Q: What does ωB97X-D3(BJ) give for gaseous Ni(C2Me2)(CO)3 (name: (2-butyne)tricarbonylnickel)?
A: The zero-point energy is 3.002 eV.

Q: What does DFT (r2SCAN) give for an In atom (bonded to 5 O; 3.88 Å from the defect) at an O vacancy (charge +2; the missing O was bonded to 2 Ga and 1 Zn; nearest metals Zn at 1.8 Å, Ga at 2.2 Å, Ga at 2.3 Å, Zn at 2.9 Å and Zn at 3.4 Å) in amorphous InGaZnO4 (remark: not checked against measurements; a learned potential made the glass; without the cell's charged background, about 0.2 eV higher per unit of positive charge; with the core hole its sign may differ)?
A: The initial-state In 1s binding-energy shift (relative to its element's mean in the defect-free film) is 0.11 eV and the initial-state In 1s binding-energy shift (relative to the same atom without the defect) is -0.19 eV.

Task: estimate the PBEsol on rescaled r2SCAN geometries result for H bound to the Ti vacancy in Ti2AlN (space group P63/mmc, No. 194) (H coordination: 1 Al + 2 Ti) (remark: not checked against measurements).
Answer: binding energy of interstitial H to the vacancy (positive if they attract, without zero-point energy) 0.35 eV and binding energy of interstitial H to the vacancy (positive if they attract, with zero-point energy from r2SCAN) 0.29 eV

Task: estimate the DFT (r2SCAN) result for a single water molecule incorporated molecularly or as two hydroxyl groups in amorphous indium gallium zinc oxide (In:Ga:Zn = 2:1:2) (at a site beside a void where it rests at charge 0 as a whole molecule, with O bonded to Zn at 2.07 Å, Fermi level at the conduction band minimum, against water vapour) (remark: a learned potential made the glass; not checked against measurements, and a related check on crystals missed; without dispersion; one site in one model).
Answer: formation energy (charge 0) -0.51 eV